Calculated properties

With HSE06+BSE, we obtain for ScGaInAlN4 (P1) (2 + 2 superlattice) a reflectivity R(λ = 589 nm) of 18.62 % and a refractive index at 589 nm of 2.518.
Calculations on GeMg2SnSr (P4/mmm, tetragonal) ((2+2) SL) with r2SCAN meta-GGA yield an enthalpy of formation of -0.51 eV atom⁻¹.
Calculations on Bi2O8SbV (I-4, tetragonal) ((1+1) SL) with r2SCAN meta-GGA yield an electron effective mass m* of 2.36 m_0.
Calculations on Co3Ir (Imm2, orthorhombic) with r2SCAN+rVV10 yield a DOS near EF (about ±0.4 eV) of 0.853 states/eV per atom, a spin polarization near EF of -44.29 % and a highest spin moment of any atom of 1.943 μB.